| Compound | Space group | Functional | Result |
|---|---|---|---|
| C16H16N2OS | P-1, triclinic | r2SCAN+rVV10 | N 2p electron count per atom (filled states) 3.6; nitrogen 2p band centre (filled states only, valence band top at zero) -6.41 eV; S 3p electron count per atom (filled states) 4.4; sulfur 3p band centre (filled states only, valence band top at zero) -1.39 eV |
| K2CdZr(C2O4)4·8H2O | I-4, tetragonal | r2SCAN+rVV10 | H 1s electron count per atom (filled states) 0.4; hydrogen 1s band centre (filled states only, valence band top at zero) -6.27 eV; C 2p electron count per atom (filled states) 1.9; carbon 2p band centre (filled states only, valence band top at zero) -6.41 eV; O 2p electron count per atom (filled states) 4.8; oxygen 2p band centre (filled states only, valence band top at zero) -3.22 eV |
| Br4Cl3Cs8H | R-3m, rhombohedral | r2SCAN+rVV10 | Cs 5p electron count per atom (filled states) 6.0; cesium 5p band centre (filled states only, valence band top at zero) -8.01 eV; H 1s electron count per atom (filled states) 1.6; hydrogen 1s band centre (filled states only, valence band top at zero) -0.03 eV; Br 4p electron count per atom (filled states) 5.8; bromine 4p band centre (filled states only, valence band top at zero) -2.01 eV |
| As4GeSe8 | F-43m, cubic | r2SCAN+rVV10 | Ge 4s electron count per atom (filled states) 1.3; germanium 4s band centre (filled states only, valence band top at zero) -9.89 eV; Ge 4p electron count per atom (filled states) 2.3; As 4s electron count per atom (filled states) 1.9; arsenic 4s band centre (filled states only, valence band top at zero) -10.18 eV; As 4p electron count per atom (filled states) 2.7 |
| Ga3Mg10Zn3 | P-62m, hexagonal | r²SCAN | Zn 3d electron count per atom (filled states) 10; DOS-weighted average of E − EF over occupied Zn 3d states -7.67 eV; Ga 4s electron count per atom (filled states) 1.7; DOS-weighted average of E − EF over occupied Ga 4s states -6.42 eV; Ga 4p electron count per atom (filled states) 3.7; DOS-weighted average of E − EF over occupied Ga 4p states -2.58 eV |
| F19O5V6 | P1, triclinic | r2SCAN+U+rVV10 | V 3d electron count per atom (filled states) 2.7; vanadium 3d band centre (filled states only, valence band top at zero) -4.65 eV; O 2p electron count per atom (filled states) 4.5; oxygen 2p band centre (filled states only, valence band top at zero) -3.34 eV; F 2p electron count per atom (filled states) 5.5; fluorine 2p band centre (filled states only, valence band top at zero) -3.84 eV |
| La2Ni2Sn | C2/c | r²SCAN | La 5d electron count per atom (filled states) 2.3; DOS-weighted average of E − EF over occupied La 5d states -2.28 eV; La 4f electron count per atom (filled states) 0.2; DOS-weighted average of E − EF over occupied La 4f states -1.54 eV; Ni 3d electron count per atom (filled states) 8.9; DOS-weighted average of E − EF over occupied Ni 3d states -1.79 eV |
| CsKTcO4 | P21/m | r²SCAN | Cs 5p electron count per atom (filled states) 5.9; cesium 5p band centre (filled states only, valence band top at zero) -9.29 eV; K 3p electron count per atom (filled states) 6.0; potassium 3p band centre (filled states only, valence band top at zero) -14.37 eV; Tc 4d electron count per atom (filled states) 4.5; technetium 4d band centre (filled states only, valence band top at zero) -6.60 eV |